{"formula": "calcium nickel boride (CaNi2B6)", "sg": "Immm", "case": "spin-paired calculation", "xc": "DFT-PBE", "mass per unit volume [g/cm³]": 4.50, "energy of cohesion [eV per atom]": 5.71, "Fermi-level density of states [per eV per atom]": 0.30}
{"formula": "BaHgTe2", "sg": "C2/m", "xc": "r2SCAN+rVV10", "mass per unit volume [g/cm³]": 6.26, "signed distance to the hull of all other phases (positive above) [meV/atom]": 134, "energy of cohesion [eV per atom]": 3.00}
{"formula": "intermetallic NbMn6Ir6", "sg": "Cmmm", "xc": "DFT (r2SCAN)", "mass per unit volume [g/cm³]": 14.04, "signed distance to the hull of all other phases (positive above) [meV/atom]": 38, "energy of cohesion [eV per atom]": 5.73, "Fermi-level density of states [per eV per atom]": 0.37}
{"formula": "strontium cobalt osmium oxide (SrCo2OsO6)", "sg": "P-31c", "xc": "r2SCAN+U", "mass per unit volume [g/cm³]": 6.01, "signed distance to the hull of all other phases (positive above) [meV/atom]": 80, "Fermi-level density of states [per eV per atom]": 0.29}
{"formula": "CoCrVO5", "sg": "C2/c", "xc": "hybrid DFT (HSE06)", "mass per unit volume [g/cm³]": 4.26}
{"formula": "Cs2HgSnPo4", "sg": "C2", "xc": "r2SCAN+rVV10", "mass per unit volume [g/cm³]": 6.77, "signed distance to the hull of all other phases (positive above) [meV/atom]": 24, "energy of cohesion [eV per atom]": 2.50}
{"formula": "RbTlSe2", "sg": "I4/mcm", "xc": "DFT (r2SCAN)", "mass per unit volume [g/cm³]": 5.85, "signed distance to the hull of all other phases (positive above) [meV/atom]": -40, "energy of cohesion [eV per atom]": 2.78}
{"formula": "Ra2SrCl6", "sg": "Immm", "xc": "r2SCAN+rVV10", "mass per unit volume [g/cm³]": 4.27, "energy of cohesion [eV per atom]": 4.39}
{"formula": "AgPbF8", "sg": "P2/m", "xc": "DFT (r2SCAN)", "mass per unit volume [g/cm³]": 5.43, "signed distance to the hull of all other phases (positive above) [meV/atom]": 53, "energy of cohesion [eV per atom]": 2.72}
{"formula": "MgCd2O(OH)4", "sg": "P-3m1", "xc": "r2SCAN+D3", "mass per unit volume [g/cm³]": 4.78, "signed distance to the hull of all other phases (positive above) [meV/atom]": 37}
{"formula": "magnesium silver germanide (MgAgGe)", "sg": "P4/nmm", "xc": "DFT-PBE", "mass per unit volume [g/cm³]": 5.82, "signed distance to the hull of all other phases (positive above) [meV/atom]": 62, "energy of cohesion [eV per atom]": 2.69, "Fermi-level density of states [per eV per atom]": 0.31}
{"formula": "YMg3NiSi", "sg": "Cmcm", "xc": "DFT-PBE", "mass per unit volume [g/cm³]": 3.48, "signed distance to the hull of all other phases (positive above) [meV/atom]": 167, "energy of cohesion [eV per atom]": 3.25, "Fermi-level density of states [per eV per atom]": 0.47}
{"formula": "intermetallic Ho5Tl3", "sg": "P6_3/mcm", "xc": "DFT-PBE", "mass per unit volume [g/cm³]": 10.32, "signed distance to the hull of all other phases (positive above) [meV/atom]": 9, "Fermi-level density of states [per eV per atom]": 1.24}
{"formula": "B2 FeCo", "sg": "Pm-3m", "xc": "DFT (r2SCAN)", "mass per unit volume [g/cm³]": 8.34, "energy of cohesion [eV per atom]": 4.91, "Fermi-level density of states [per eV per atom]": 0.317, "experimental value": "density 8.2 g/cm³ (wairauite)"}
{"formula": "cadmium chromium rhodium selenide (Cd2Cr3RhSe8)", "sg": "C2/c", "xc": "DFT (r2SCAN)", "mass per unit volume [g/cm³]": 5.92, "signed distance to the hull of all other phases (positive above) [meV/atom]": 10, "energy of cohesion [eV per atom]": 3.50}
{"formula": "intermetallic PrGa2", "sg": "P6/mmm", "xc": "DFT-PBE", "mass per unit volume [g/cm³]": 6.69, "signed distance to the hull of all other phases (positive above) [meV/atom]": -69, "Fermi-level density of states [per eV per atom]": 0.45}